PBEsol+SOC predicts that LiLaSn2 [Cmcm] has a phonon energy ħω below which 50% of the resistivity ρ(77 K) arises of 8.4 meV.
PBEsol predicts that omega-phase FeCu2Al7 has a phonon energy ħω below which 50% of the resistivity ρ(77 K) arises of 18 meV.
r2SCAN gives BaMg4In8 [I4/mmm] a phonon energy ħω below which 50% of the resistivity ρ(77 K) arises of 6.9 meV.
r2SCAN predicts that Hf3Te2 [I4/mmm] has a phonon energy ħω below which 50% of the resistivity ρ(77 K) arises of 6.7 meV.
r2SCAN predicts that CsCl-type LaTl has a phonon energy ħω below which 50% of the resistivity ρ(77 K) arises of 4.3 meV.
r2SCAN gives Sc2AsSe [P63/mmc] a phonon energy ħω below which 50% of the resistivity ρ(77 K) arises of 19 meV.
r2SCAN predicts that ordered W0.75Mo0.25 [Immm] has a phonon energy ħω below which 50% of the resistivity ρ(77 K) arises of 19 meV.
r2SCAN gives Zr4NiP [P4/mcc] a phonon energy ħω below which 50% of the resistivity ρ(77 K) arises of 16 meV.
r2SCAN gives Ti4NbC4 [I4/m] a phonon energy ħω below which 50% of the resistivity ρ(77 K) arises of 14 meV.
r2SCAN predicts that Ta3C2 [R-3m] has a phonon energy ħω below which 50% of the resistivity ρ(77 K) arises of 17 meV.
PBEsol gives Sr4Pd5P5 [Cmcm] a phonon energy ħω below which 50% of the resistivity ρ(77 K) arises of 14 meV.
PBEsol+SOC predicts that Nb2W3Mo2 [R-3m] has a phonon energy ħω below which 50% of the resistivity ρ(77 K) arises of 20 meV.
PBEsol+SOC gives SrPt3Al2 [P6/mmm] a phonon energy ħω below which 50% of the resistivity ρ(77 K) arises of 8.7 meV.
PBEsol+SOC gives Sc3NiPt2In3 [P-62m] a phonon energy ħω below which 50% of the resistivity ρ(77 K) arises of 8.7 meV.
r2SCAN gives CaNiCu2 [R-3m] a phonon energy ħω below which 50% of the resistivity ρ(77 K) arises of 11 meV.
r2SCAN gives Pd5InAs [P4/mmm] a phonon energy ħω below which 50% of the resistivity ρ(77 K) arises of 11 meV.